First-principles data

Within DFT (r2SCAN), HfPd2CoSi4 (Pm) is found to have a formation energy per atom of -0.43 eV/atom.
Within SOGGA, SnTaMoS6 (P3m1) is found to have a density of states N(E) averaged over approximately E_F ± 0.2 eV of 0.340 states/eV per atom.
RbCsP2O5 (P1) was studied in DFT (r2SCAN), where its theoretical energy gap equals 4.69 eV.
Fe5PtPdNi (Immm) was studied in MACE-MPA-0 (machine-learned potential), where its transverse acoustic velocity v_T in polycrystalline form equals 2.413 km/s and its Θ_D (elastic) equals 343.6 K.
AuCeGe (P6_3mc) (under biaxial strain of -2.4% in the (11-20) plane) was studied in DFT (PBEsol), where its magnetic moment per atom equals 0.33 Bohr magnetons per atom.
Within DFT (r2SCAN), Al4CuCo2Ru (R-3m) is found to have a formation energy per atom of -0.50 eV/atom.
VPtTe4 (P2/m) was studied in SCAN, where its magnetic moment per atom equals 0.30 Bohr magnetons per atom.
Within DFT (r2SCAN), Sr6SiGeO2 (P4/mmm) is found to have a C44 of 39.97 GPa, a Poisson's ratio (Voigt–Reuss–Hill average) of 0.183, a speed of sound (longitudinal, polycrystalline) of 5.038 km/s, a transverse acoustic velocity v_T in polycrystalline form of 3.139 km/s and a Θ_D (elastic) of 348.9 K.